According to r2SCAN on HSE06 geometries, Mn on the Ga site (MnGa) in wurtzite GaN (P63mc, hexagonal) (charge -1, spin 5/2, about C3v symmetry, nucleus: N with 3 Ga at 1.90 to 1.91 Å and 1 Mn at 2.08 Å, 2.08 Å from the atom with the most spin) (remark: in a test radical the isotropic part was over 25% off the all-electron value) has a ¹⁴N isotropic hyperfine coupling constant of 2.23 MHz and an axial part b of the ¹⁴N hyperfine interaction (A∥ = a_iso + 2b) of 0.35 MHz.